Computed values

The (221) surface plane of praseodymium erbium silicide (Pr2ErSi2) (space group P4/mbm) was studied in DFT (r2SCAN), where its surface energy equals 1.27 J m-2.
The (131) surface plane of titanium molybdenum nitride (Ti5MoN6) (space group C2/m) was studied in DFT (r2SCAN), where its surface energy equals 1.39 J m-2.
Within DFT (r2SCAN), the (01-12) surface plane of barium lanthanum oxide (Ba3La4O9) (space group R3) (remark: perhaps lowered by a distortion) is found to have a surface energy of 0.72 J m-2.
The (001) surface plane of tungsten silicide (W3Si4) (space group I4/mmm) was studied in DFT (r2SCAN), where its surface energy equals 2.61 J m-2.
Within r2SCAN+rVV10, the (102) surface of TiNi2Cu (space group Pmmn) (no spin) is found to have a surface energy of 2.66 J m-2.
The (111) surface of TaB (space group Cmcm) was studied in DFT (r2SCAN), where its surface energy equals 3.30 J m-2.
Within DFT (r2SCAN), a Ge1 Mg2 P4 Sn1(103) slab (space group I-4) is found to have a surface energy of 0.88 J m-2.
Within DFT-PBEsol, a B1 Si2 Ti6(11-20) slab (space group P-62m) is found to have a surface energy of 2.46 J m-2.
The (112) surface plane of protactinium palladium phosphide (Pa3Pd7P4) (space group C2/m) was studied in DFT (r2SCAN), where its surface energy equals 1.16 J m-2.
Within DFT (r2SCAN), the (11-24) surface plane of praseodymium nickel antimonide (PrNiSb) (space group P63/mmc) (NSP calculation) is found to have a surface energy of 1.01 J m-2.
The (101) surface plane of thallium chromium oxide (Tl2CrO4) (space group Pnma) (NSP calculation) was studied in r2SCAN+rVV10, where its surface energy equals 0.30 J m-2.
Within DFT (r2SCAN), the (100) surface plane of calcium tin oxide (Ca2Sn3O8) (space group C2/m) is found to have a surface energy of 0.85 J m-2.
Within r2SCAN+rVV10, the (-111) surface of I3Br (space group P-1) is found to have a surface energy of 0.10 J m-2.
Within r2SCAN+rVV10, the (102) surface plane of magnesium gallium tin arsenide (MgGa2SnAs4) (space group I-4) is found to have a surface energy of 0.80 J m-2.
The (10-1) surface of Ba5Sb2O2 (space group Cc) was studied in DFT (r2SCAN) (remark: perhaps lowered by a distortion), where its surface energy equals 0.52 J m-2.
Within DFT (r2SCAN), the (10-10) surface plane of Hf3Nb2Ga3 intermetallic (space group P63/mcm) is found to have a surface energy of 2.12 J m-2.
The (11-23) surface of MnZrO3 (space group R3c) was studied in DFT (r2SCAN) (remark: may be polar), where its surface energy equals 1.52 J m-2.
The (10-1) surface plane of strontium indium germanide (Sr2InGe) (space group P21/m) was studied in DFT (r2SCAN), where its surface energy equals 0.40 J m-2.
Within r2SCAN+rVV10, a Ga1 Sb1 Te1 Zn1(01-15) slab (space group R3m) (remark: may be polar) is found to have a surface energy of 0.72 J m-2.
The (10-12) surface plane of Sc5Pb3 intermetallic (space group P63/mcm) was studied in DFT (r2SCAN), where its surface energy equals 1.03 J m-2.
The (112) surface of Ba6Al2O8(O2) (space group I4/m) was studied in r2SCAN+rVV10, where its surface energy equals 0.75 J m-2.
Within r2SCAN+rVV10, an ordered MgTe0.75S0.25(122) slab (space group Pmm2) is found to have a surface energy of 0.50 J m-2.
Within DFT (r2SCAN), a Br24 Cs16 Hg7 I8 Pb1(100) slab (space group Cm) is found to have a surface energy of 0.09 J m-2.
Within DFT (r2SCAN), the (110) surface of TiPd2 (space group I4/mmm) is found to have a surface energy of 1.64 J m-2.
The (11-22) surface of BaCa2I6 (space group P-31m) was studied in DFT (r2SCAN), where its surface energy equals 0.22 J m-2.
The (10-12) surface plane of La6Ir2Cu intermetallic (space group P-31m) was studied in DFT-PBEsol, where its surface energy equals 0.75 J m-2.
Within DFT (r2SCAN), a Cl2 O8 Ti3 Y2(010) slab (space group Pbcn) is found to have a surface energy of 0.68 J m-2.
Within DFT-PBEsol, the (001) surface plane of platinum tin antimonide (Pt3Sn2Sb4) (space group Pm) is found to have a surface energy of 0.91 J m-2.
The (100) surface plane of Y2CuIn8 intermetallic (space group P4/mmm) was studied in DFT (r2SCAN), where its surface energy equals 0.78 J m-2.
The (10-10) surface plane of YbIn2 intermetallic (space group P63/mmc) was studied in r2SCAN+rVV10, where its surface energy equals 1.22 J m-2.
Within r2SCAN+rVV10, an ordered Sc2Te2.5S0.5(001) slab (space group C2/m) is found to have a surface energy of 0.44 J m-2.
Within DFT (r2SCAN), a Ba2 O8 Si2 Ti1(100) slab (space group P4bm) is found to have a surface energy of 1.11 J m-2.